We ran r²SCAN+rVV10 on a surface Ni atom (bonded to 4 Si, and to Cl and W of the adsorbate; 0.2 Å above the adsorbate-free surface's top heavy atom) beside intact adsorbed WCl5 on bare (010) surface of NiSi (space group Pnma, b < a and b < c) (coverage 0.89 per nm²) (remark: the thin slab distorts; the surface is metastable, as it has a lower form; at best metastable, as a reacted form is lower) and found that its shortest bond length Ni-Si is 2.26 Å, its longest bond length Ni-Si is 2.39 Å, its bond length Ni-Cl (to the adsorbate) is 2.26 Å and its bond length Ni-W (to the adsorbate) is 3.08 Å.